{"formula": "InAl2B2As5", "sg": "R3m", "xc": "GGA-PBEsol", "lowest q = 0 optical phonon frequency ν_opt (minus sign if imaginary) [1/cm]": 34.96}
{"formula": "Mg6Pt5Ag", "sg": "P2/m", "xc": "GGA-PBEsol", "lowest q = 0 optical phonon frequency ν_opt (minus sign if imaginary) [1/cm]": 56.60}
{"formula": "FePd2Au", "sg": "P4/mmm", "xc": "PET-OMat-S (machine-learned potential)", "lowest q = 0 optical phonon frequency ν_opt (minus sign if imaginary) [1/cm]": 76.73}
{"formula": "Y6AlSb2", "sg": "P-62m", "xc": "PET-OMAD-S (machine-learned potential)", "lowest q = 0 optical phonon frequency ν_opt (minus sign if imaginary) [1/cm]": 64.32}
{"formula": "BeHg5Te6", "sg": "Cm", "xc": "GGA-PBEsol", "lowest q = 0 optical phonon frequency ν_opt (minus sign if imaginary) [1/cm]": 20.38}
{"formula": "SrGe2", "sg": "R-3m", "xc": "GGA-PBEsol", "lowest q = 0 optical phonon frequency ν_opt (minus sign if imaginary) [1/cm]": 72.37}
{"formula": "WFePt2", "sg": "I4/mmm", "xc": "EAM (force field)", "lowest q = 0 optical phonon frequency ν_opt (minus sign if imaginary) [1/cm]": 102.6}
{"formula": "Sc2MnGe2", "sg": "P4/mbm", "xc": "GGA-PBEsol", "remark": "not the ground state", "lowest q = 0 optical phonon frequency ν_opt (minus sign if imaginary) [1/cm]": 101.4}